Calculated properties

trigonal ordered SiSe0.5S1.5 (P-3m1) by LDA => hole effective mass (harmonic mean over directions) 0.469 m₀, G_Hill 31.15 GPa, isotropic Young's modulus in the Voigt–Reuss–Hill (VRH) scheme 75.78 GPa, elastic stiffness coefficient c11 197.4 GPa, elastic stiffness coefficient c12 44.21 GPa, elastic stiffness coefficient c13 9.61 GPa
monoclinic K3AgZn2Se4 (potassium silver zinc selenide) (Cm) by HSE06 (remark: doubtful) => hole effective mass (harmonic mean over directions) 4.757 m₀
KIn2ClBr2 (I4/mmm) by r2SCAN => hole effective mass (harmonic mean over directions) 0.381 m₀
rhombohedral Li4NCl (R-3m), biaxially strained by -0.5% in the (0001) plane by rev-vdW-DF2 (remark: doubtful) => hole effective mass (harmonic mean over directions) 0.975 m₀
rhombohedral Sr2PtSe (strontium platinum selenide) (R-3m) by PBEsol => hole effective mass (harmonic mean over directions) 0.262 m₀, G_Hill 24.67 GPa, isotropic Young's modulus in the Voigt–Reuss–Hill (VRH) scheme 63.04 GPa, elastic stiffness coefficient c11 77.60 GPa, elastic stiffness coefficient c12 26.42 GPa
tetragonal AgGa3As2Se2 (P-4m2) by r2SCAN => hole effective mass (harmonic mean over directions) 0.141 m₀, G_Hill 28.05 GPa, isotropic Young's modulus in the Voigt–Reuss–Hill (VRH) scheme 73.49 GPa, elastic stiffness coefficient c11 115.7 GPa, elastic stiffness coefficient c12 26.34 GPa
tetragonal POCl (P4/nmm) by r2SCAN+D3(BJ) => hole effective mass (harmonic mean over directions) 0.701 m₀
MgSnN2 (I41/amd) by SG4 (remark: doubtful) => hole effective mass (harmonic mean over directions) 0.870 m₀
Sr2TeCl2 (P-3m1) by r2SCAN (remark: doubtful) => hole effective mass (harmonic mean over directions) 0.839 m₀
triclinic Cd2GeSiAs3P (P1) by PBEsol => hole effective mass (harmonic mean over directions) 0.091 m₀, G_Hill 32.32 GPa, isotropic Young's modulus in the Voigt–Reuss–Hill (VRH) scheme 83.53 GPa, frequency of the highest optical mode at Γ in the computed cell 435.7 cm-1, E_mix (ref. Cd2GeSiP4 and Cd2GeSiAs4, both I-4) 2.471 meV per atom, Hill-averaged Poisson ratio 0.292
tetragonal LiInS2 (lithium indium sulfide) (P-4m2) by TM => hole effective mass (harmonic mean over directions) 0.599 m₀
cubic Au3NbTe4 (gold niobium telluride) (P-43m) by r2SCAN => hole effective mass (harmonic mean over directions) 0.305 m₀
monoclinic KRbAl2Te4 (potassium rubidium aluminum telluride) (P2/m) by LDA => hole effective mass (harmonic mean over directions) 0.837 m₀
tetragonal Li4IClBr2 (I-4) by r2SCAN (remark: doubtful) => hole effective mass (harmonic mean over directions) 1.884 m₀
BaHSI (P63mc) by r2SCAN (remark: doubtful) => hole effective mass (harmonic mean over directions) 2.730 m₀
monoclinic PbBe3TeSSe2 (Cm) by PBEsol (remark: doubtful) => hole effective mass (harmonic mean over directions) 0.544 m₀
rhombohedral Y2In2AlN5 (yttrium indium aluminum nitride) (R-3m) by r2SCAN => hole effective mass (harmonic mean over directions) 0.635 m₀
tetragonal BeIn2SiN4 (I-42m) by LMBJ (remark: doubtful) => hole effective mass (harmonic mean over directions) 0.576 m₀
cubic Na8SeO3 (Pm-3m) by LDA (remark: doubtful) => hole effective mass (harmonic mean over directions) 1.775 m₀
cubic Mg-Ti-Ir-In compound MgTiIrIn (F-43m) by N12 => hole effective mass (harmonic mean over directions) 0.738 m₀, G_Hill 49.18 GPa, isotropic Young's modulus in the Voigt–Reuss–Hill (VRH) scheme 132.1 GPa, elastic stiffness coefficient c11 168.1 GPa, elastic stiffness coefficient c12 125.8 GPa
rhombohedral FrScSe2 (francium scandium selenide) (R-3m) by PBEsol => hole effective mass (harmonic mean over directions) 0.374 m₀, G_Hill 25.66 GPa, isotropic Young's modulus in the Voigt–Reuss–Hill (VRH) scheme 64.07 GPa, elastic stiffness coefficient c11 73.80 GPa, elastic stiffness coefficient c12 21.82 GPa
Cd2Zn3S4Se (Imm2) by PBEsol => hole effective mass (harmonic mean over directions) 0.328 m₀, G_Hill 24.94 GPa, isotropic Young's modulus in the Voigt–Reuss–Hill (VRH) scheme 66.74 GPa, Hill-averaged Poisson ratio 0.338, aggregate compressional wave velocity VP 4.622 km/s
ZnY2GeO6 (R-3) by r2SCAN+rVV10 (remark: doubtful) => hole effective mass (harmonic mean over directions) 1.552 m₀
Pb2ClF5 (I4mm) by vdW-DF3-opt2 => hole effective mass (harmonic mean over directions) 0.902 m₀
Cd4Pb2SSe5 (P3m1) by r2SCAN => hole effective mass (harmonic mean over directions) 1.146 m₀
tetragonal Co2GeS4 (I-42m) by r2SCAN (remark: doubtful) => hole effective mass (harmonic mean over directions) 2.509 m₀
BeCdSe2 (I-42d) by PBEsol+D3 => hole effective mass (harmonic mean over directions) 0.327 m₀
orthorhombic MgCd3SeTeS2 (Amm2) by LDA => hole effective mass (harmonic mean over directions) 0.285 m₀, G_Hill 16.34 GPa, isotropic Young's modulus in the Voigt–Reuss–Hill (VRH) scheme 44.70 GPa, frequency of the highest optical mode at Γ in the computed cell 350.1 cm-1, E_mix (ref. MgCd3SeTe3 and MgCd3SeS3, both Amm2) 29.11 meV per atom, Hill-averaged Poisson ratio 0.368
Tl2SnZn2Te4 (C2/m) by LDA (remark: doubtful: the gap is so narrow that the bands may be inverted) => hole effective mass (harmonic mean over directions) 0.274 m₀
monoclinic CuCdInS3 (copper cadmium indium sulfide) (Cm) by r2SCAN (remark: doubtful: the gap is so narrow that the bands may be inverted) => hole effective mass (harmonic mean over directions) 0.246 m₀
hexagonal LiCaScF6 (lithium calcium scandium fluoride) (P-6) by LDA => hole effective mass (harmonic mean over directions) 5.359 m₀
monoclinic ordered PtSe0.75S1.25 (Pm) by optB88-vdW (remark: doubtful: the gap is so narrow that the bands may be inverted) => hole effective mass (harmonic mean over directions) 0.893 m₀